compound; space group; case; functional; avg. NN distance rNN [angstrom]; height difference between the highest and lowest nuclei in the film [angstrom]; closest atom–atom distance [angstrom]
PtSn2Zn (10-10); P-3m1; 11.4 Å thick film; GGA-PBE; 2.668; 9.791; 2.602
NiPt (11-20); R-3m; 5.4 Å thick film; GGA-PBEsol; 2.493; 3.954; 2.462